| Crystal | Space group | System | Method | Magnetic ions' share of the states at the poorer edge of the gap by DMFT, taken as 0 if there is no gap or a wide band sets it [%] | Mean lasting moment of the Fe atoms by DMFT [μB] |
|---|---|---|---|---|---|
| L10 FePt | P4/mmm | double counting: fixed, bands: r2scan, kelvin: 600 | r2SCAN+DMFT at 600 K with a fixed double counting | 0.00 | 2.51 |